Calculated properties

[LDA on r²SCAN+rVV10 geometries] a free-standing (011) film of 8 cation layers cut from polar orthorhombic (Pca21) ZrO2, polar axis c, with 1 × (O replaced by NH) on each face per 38 Å² cell (remark: not checked against measurements): bulk energy of the parent phase with respect to monoclinic P21/c bulk = 40.1 meV per cation